Simulation summary

r2SCAN+rVV10 gives the reaction SiH2(g) → SiH2* (addition to dangling bonds; the Si atom bridges the two sites) at the two atoms of one dimer (bare C and bare C) on otherwise H-terminated diamond(001)-(2×1) surface (1.01 nm² cell) a newly formed Si-C bond length in the product (shorter of two) of 1.85 Å and a newly formed Si-C bond length in the product (longer of two) of 1.85 Å.